1. reaction Al(Me-amd)I2* → AlI2* + Me-amd* on Al/Cu-terminated θ-CuAl2(101), Me-amd: N,N'-dimethylacetamidinate: optB88-vdW//rev-vdW-DF2 (remark: this method puts whole depositions too far uphill) reaction energy for separately adsorbed reactants and products 0.40 eV
2. dissociation of adsorbed HCOOH into adsorbed HCOO and H on F-precovered Ru(0001) (11.8 F atoms per nm²), 1.02 nm² cell: optB88-vdW//rev-vdW-DF2 (remark: not checked against measurements) reaction energy for separately adsorbed reactants and products 1.10 eV
3. the reaction HCOOH* → HCO* + OH* on Mo(110) precovered with 1.7 (CH3)3CN per nm², 1.75 nm² cell: rev-vdW-DF2 (remark: not checked against measurements) reaction energy for separately adsorbed reactants and products -1.52 eV
4. bond scission in SiI2OH* yielding SiIOH* + I* on hexagonal MoSi2(10-11) terminated by Si atoms: rev-vdW-DF2 (remark: not checked against measurements; the surface itself rearranges) reaction energy for separately adsorbed reactants and products -0.66 eV
5. beta-PbF2 (111), ligand transfer F* + AlCl(CH3)2 → Cl* + AlF(CH3)2, which hands Cl to a top Pb atom (originally bonded to 7 F), 1.35 nm² cell: ωB97M-V//r2SCAN+rVV10 (remark: not checked against measurements; may include a rearrangement of the surface) energy change of reaction, separated reactants to products after desorption -0.66 eV
6. Ta(CH3)2* dissociation to Ta(CH2)(CH3)* + H* over ε-TaN(10-11) with N termination: RPBE//rev-vdW-DF2 (remark: this method puts whole depositions too far uphill) reaction energy for separately adsorbed reactants and products -0.30 eV
7. the reaction CH3N(CH3)CH2CH* → N(CH3)2* + CH2CH* on Ni/Si-terminated NiSi(010) (axes b < a < c): rev-vdW-DF2 (remark: not checked against measurements) reaction energy for separately adsorbed reactants and products -0.42 eV
8. elementary step CH3OH* → CH2OH* + H* on D0₂₃-type ZrAl3(110) with Al termination: r2SCAN+rVV10//rev-vdW-DF2 (remark: not checked against measurements) reaction energy for separately adsorbed reactants and products -0.13 eV
9. amorphous ZrSiO4, reaction Zr-O + NH3 → Zr-NH2 + H-O of one molecule with one Zr-O bond, lowest found in a search over such bonds: rev-vdW-DF2 on r2SCAN+rVV10 geometries (remark: the same calculation in r2SCAN+rVV10 missed its lab check on reaction energies; a learned potential made the glass; the search is unsure in glasses with a metal; the attacked bond doesn't fully break) reaction energy ΔE referenced to the isolated molecule and the bare glass, negative if favorable -0.52 eV
10. non-crystalline Ga2O3, reaction Ga-O + H2 → Ga-H + H-O of one molecule with one Ga-O bond, at one 1.79 Å bond picked for a low transition state, with the attacked Ga bonded to 4 O, and the leaving O to 2 Ga at an angle of 103° to the bond: rev-vdW-DF2 on r2SCAN+rVV10 geometries (remark: the same calculation in r2SCAN+rVV10 missed its lab check on reaction energies; a learned potential made the glass; other bonds change too; the search is unsure in glasses with a metal; reducing the cations instead may be far more favourable; includes a lasting rearrangement of the glass) reaction energy ΔE referenced to the isolated molecule and the bare glass, negative if favorable -0.28 eV
11. the reaction CHCHC* → CHC* + CH* on Ir(100): r2SCAN+rVV10//rev-vdW-DF2 (remark: not checked against measurements) reaction energy for separately adsorbed reactants and products -0.90 eV
12. Cp_ad → CHCHCHCHCH_ad reaction on the (100) face of Rh: RPBE//rev-vdW-DF2 (remark: not checked against measurements) reaction energy for separately adsorbed reactants and products 0.67 eV
13. reaction ScCl3* + SiH3* → ScCl2* + SiH3Cl* on Sc/Si-terminated ScSi(010) (axes c < a < b): RPBE//rev-vdW-DF2 (remark: this method puts whole depositions too far uphill) reaction energy for separately adsorbed reactants and products 2.10 eV
14. surface site with coordination number 5 on α-AlF3(01-12), ligand transfer F* + Al(C2H5)3 → C2H5* + AlF(C2H5)2, which hands C2H5 to a top Al atom (originally bonded to 5 F), 1.92 nm² cell: ωB97M-V//r2SCAN+rVV10 (remark: not checked against measurements; the product has a lower form) ΔE_r from the lowest-energy bound state found to the separated products 3.43 eV
15. (0001) face of β-Si3N4 bearing 6.0 NH2 and 6.0 NH per 100 Å², reaction N-SiH2Cl* + N → N-SiHCl* + NH (hydrogen abstraction by a radical; following N-H* + SiH2Cl2 → N-SiH2Cl* + HCl; the grafted Si is bonded to one NH of the surface), 1.50 nm² cell: HSE06-D3(BJ)//r2SCAN+rVV10 (remark: not checked against measurements) final-state energy with the by-product desorbed, referenced to the isolated reactants 0.26 eV, pre-desorption reaction energy E_rxn (vs. separated reactants) 0.07 eV, energy required to desorb the gaseous product 0.19 eV
16. reaction AlH(iPr-amd)* → Al(iPr-amd)* + H* on Al/Cu-terminated η2-CuAl(001) (axes b < c < a), iPr-amd: N,N'-diisopropylacetamidinate: RPBE//rev-vdW-DF2 (remark: this method puts whole depositions too far uphill) reaction energy for separately adsorbed reactants and products 0.20 eV
17. slab of Ge(111) whose top-layer atoms are each capped with one H, etch step H(g) → H (on the site's neighbour Ge), with the surface's Ge-Ge parted (the first reaction of H• near the Ge-Ge back bond of (*Ge)3GeH), 1.25 nm² cell: r2SCAN+rVV10 (remark: not checked against measurements) product energy relative to the separated reactants -0.74 eV
18. the reaction Si3H8* + Cl* → SiH3SiH2SiH2* + HCl* on Ni-terminated δ-Ni2Si(100) (axes b < a < c) precovered with 5.7 Cl per nm², 1.05 nm² cell: r2SCAN+rVV10//rev-vdW-DF2 (remark: not checked against measurements; an adsorbed state may be short-lived; it may split as it lands; an adsorbate has partly split) reaction energy for separately adsorbed reactants and products -0.02 eV
19. CHCHCHC* → CCHCHC* + H* on Pt(111): optB88-vdW//rev-vdW-DF2 (remark: not checked against measurements) reaction energy for separately adsorbed reactants and products 0.06 eV
20. non-crystalline MgSiO3, reaction Si-O + HCl → Si-Cl + H-O of one molecule with one Si-O bond, mean over 3 typical bonds: PBE0-D3(BJ) on r2SCAN+rVV10 geometries (remark: the same calculation in r2SCAN+rVV10 missed its lab check on reaction energies; a learned potential made the glass; the search is unsure in glasses with a metal; many such bonds gave no path) reaction energy ΔE referenced to the isolated molecule and the bare glass, negative if favorable 1.02 eV
21. fluorinated wurtzite ZnO(10-10), with 11.9 F per nm², ligand transfer F* + Ga(NMe2)3 → NMe2* + GaF(NMe2)2, which hands NMe2 to a top Zn atom (originally bonded to 4 F and 1 O), 1.34 nm² cell: RPBE//r2SCAN+rVV10 (remark: not checked against measurements; its electronic state is in doubt; the path was followed in a higher electronic state; the surface is metastable, as it has a lower form) energy of the adsorbed product state with respect to the separated reactants 0.83 eV, energy change on desorption of the gaseous product -1.27 eV
22. Si(110), with one H on each top Si atom, etch step (*Si)SiH3 + *Si-H → *Si-*Si + SiH4(g) (SiH4 leaving, with a neighbour's H; once the site has reacted with 2 H2), 1.25 nm² cell: HSE06-D3(BJ)//r2SCAN+rVV10 (remark: r2SCAN+rVV10 missed its lab check on desorption; may include the relief of strain in an etched pit) reaction energy ΔE with the products at infinite separation 0.43 eV, E_des of the gaseous product 0.32 eV
23. amorphous InGaZnO4, reaction Zn-O + HCl → Zn-Cl + H-O of one molecule with one Zn-O bond, lowest found in a search over such bonds: r2SCAN on r2SCAN+rVV10 geometries (remark: the same calculation in r2SCAN+rVV10 missed its lab check on reaction energies; a learned potential made the glass; the search is unsure in glasses with a metal; the attacked bond doesn't fully break) reaction energy ΔE referenced to the isolated molecule and the bare glass, negative if favorable -0.73 eV
24. amorphous HfO2 with 6.7 OH per nm², reaction O-H* + Si2Cl6 → O-Si(SiCl3)Cl2* + HCl (first ligand exchange; SiCl3 = trichlorosilyl), 1.19 nm² cell: rev-vdW-DF2//r2SCAN+rVV10 (remark: not checked against measurements; one patch of a glass that a learned potential made; other bonds change too) final-state energy with the by-product desorbed, referenced to the isolated reactants -0.77 eV, pre-desorption reaction energy E_rxn (vs. separated reactants) -0.95 eV, energy required to desorb the gaseous product 0.18 eV
25. amorphous hydrogenated silicon carbide (a-SiC:H) containing 42 at.% hydrogen (Si40C44H60 model), reaction Si-H + H2S → Si-SH + H2 of one molecule with one Si-H bond, at one 1.49 Å bond picked for a low product, with the attacked Si bonded to 1 H and 3 C, and the leaving H to 1 Si: r2SCAN on r2SCAN+rVV10 geometries (remark: the same calculation in r2SCAN+rVV10 missed its lab check on reaction energies; the glass is a bond-switching model) energy of reaction (referenced to the free gas and pristine glass, with the byproduct desorbed to the gas phase, negative when favorable) -0.48 eV
26. SiO2 (amorphous, OH coverage 4.1 nm⁻²), reaction O-H* + O-Ti(C5Me5)(OMe)2* → (O)2Ti(C5Me5)(OMe)* + MeOH (later ligand exchange; following O-H* + Ti(C5Me5)(OMe)3 → O-Ti(C5Me5)(OMe)2* + MeOH; the grafted Ti is bonded to one O of the surface), 1.45 nm² cell: HSE06-D3(BJ)//r2SCAN+rVV10 with a ωB97M-V cluster correction (remark: not checked against measurements; may be largely strain; one patch of a glass that a learned potential made) reaction energy ΔE with the products at infinite separation 0.94 eV, reaction energy to the adsorbed products, before desorption 0.92 eV, energy required to desorb the gaseous product 0.01 eV
27. non-crystalline Y2O3, reaction Y-O + NH3 → Y-NH2 + H-O of one molecule with one Y-O bond, at one 2.21 Å bond picked as typical, with the attacked Y bonded to 6 O, and the leaving O to 4 Y at angles of 94°, 106° and 132° to the bond: rev-vdW-DF2 on r2SCAN+rVV10 geometries (remark: the same calculation in r2SCAN+rVV10 missed its lab check on reaction energies; a learned potential made the glass; other bonds change too; the search is unsure in glasses with a metal; the attacked bond doesn't fully break; includes a lasting rearrangement of the glass) reaction energy ΔE referenced to the isolated molecule and the bare glass, negative if favorable 1.55 eV
28. hydrogen loss from adsorbed SiH3Cl (SiH3Cl* → SiH2Cl* + H*) on the Si-terminated C54-TiSi2(111) slab carrying 4.4 preadsorbed CH3CH(CH3)O/nm², 1.36 nm² cell: r2SCAN+rVV10//rev-vdW-DF2 (remark: not checked against measurements; the surface itself rearranges; the layer rearranges into a lower form than its reference; an adsorbed state may be short-lived; the layer rearranges into a higher form than its reference, and a lower one may exist; the layer has a lower arrangement that the search missed; the search may have missed a lower arrangement of the layer) reaction energy for separately adsorbed reactants and products 0.23 eV
29. (110) face of GaAs with no preadsorbed species, etch step (*As)2(*AsH)GaCl → the surface without it + GaCl(g) (GaCl leaving; once the site has reacted with 1 HCl), 1.35 nm² cell: HSE06-D3(BJ)//r2SCAN+rVV10 (remark: not checked against measurements; it's only for a move to another site) reaction energy to the adsorbed products, before desorption 1.82 eV
30. reaction Hf(CH3)2(NH3)Cp2* → Hf(CH3)2Cp2* + NH3* on Hf/N-terminated HfN(100): optB88-vdW//rev-vdW-DF2 (remark: this method puts whole depositions too far uphill; an adsorbate's ring lies on the surface, and has nearly left its metal; an adsorbed state has a lower form, perhaps behind a barrier) reaction energy for separately adsorbed reactants and products 0.68 eV
31. TiN(111), Ti-terminated, no adsorbates, etch step O3(g) → 3 O (each on 3 Ti) (O3 breaking its O-O bond), 0.93 nm² cell: r2SCAN+rVV10 (remark: not checked against measurements; its electronic state is in doubt; r2SCAN+rVV10's magnetism here may be an artefact) reaction energy relative to the separated reactants -17.87 eV
32. the reaction Si3H8* → SiH3SiHSiH3* + H* on Si-terminated TaSi2(10-12) precovered with 3.9 N(CH3)2 per nm², 1.53 nm² cell: rev-vdW-DF2 (remark: not checked against measurements; an adsorbed state may be short-lived; it may split as it lands; the surface itself rearranges; the layer rearranges into a higher form than its reference, and a lower one may exist) reaction energy for separately adsorbed reactants and products -0.63 eV